Simulation summary

Within ωB97M-V//r2SCAN+rVV10 with a CCSD(T) cluster correction, the reaction O-H* + SiMe3(OMe) → O-SiMe3* + MeOH (first ligand exchange) on OH-terminated α-cristobalite SiO2(101), 4.9 single SiOH/nm² (lateral cell area of 1.63 nm²) (remark: not checked against measurements) is found to have an adsorption energy prior to reaction, negative for binding of -0.84 eV, a reaction energy with both reactants and products at infinite separation of -0.49 eV, a reaction energy excluding product desorption (separated reactants to adsorbed products) of -1.28 eV and an energy of desorption of the gaseous product of 0.79 eV.